First-principles data

According to PBEsol, Ba2SnTeS6 (space group No. 31) has an optical transition energy (median) of 3.862 eV, an energy of mixing ΔE_mix (reference states: BaTeS3 and BaSnS3, both in space group Pnma) of 23.28 meV atom⁻¹ and a hole eff. mass (directional harmonic avg.) of 0.859 mₑ.
According to M06-SX, Li2AgPSe4 (space group I-42m) has an optical transition energy (median) of 6.607 eV.
According to r2SCAN, α-PbO2-type GeO2 (space group Pbcn) has an optical transition energy (median) of 11.34 eV.
At the HSE06 level, InAg3Ga4S8 (space group No. 83) shows an optical transition energy (median) of 5.815 eV.
At the HSE06 level, Bi4YIn3O12 (space group No. 1) shows an optical transition energy (median) of 7.494 eV.
According to r2SCAN+D3(BJ), Be4Si4SbNAs6 (space group No. 1) has an optical transition energy (median) of 4.605 eV.
According to r2SCAN, In6TeO12 (space group No. 148) has an optical transition energy (median) of 9.057 eV.
At the GW (G0W0@HSE06) level, strontium indium oxide (space group No. 11) shows an optical transition energy (median) of 10.51 eV.
According to SOGGA11, MgTeMoO6 (space group P21212) has an optical transition energy (median) of 6.904 eV.
According to r2SCAN, Mg2TeSO8 (space group P-4m2) has an optical transition energy (median) of 11.54 eV and an energy of mixing ΔE_mix (reference states: MgSO4 and MgTeO4, both in space group F-43m) of 14.90 meV atom⁻¹.
According to HSE06, BeAg2SiTeSe3 (space group P1) has an optical transition energy (median) of 5.921 eV and an energy of mixing ΔE_mix (reference states: BeAg2SiTe4 and BeAg2SiSe4, both in space group I-4) of 10.35 meV atom⁻¹.
At the HSE06 level, MgZnCdS2Se (space group No. 9) shows an optical transition energy (median) of 7.285 eV and an energy of mixing ΔE_mix (reference states: Mg2CdS2Se and Zn2CdS2Se, both in space group Cmc21) of 2.598 meV atom⁻¹.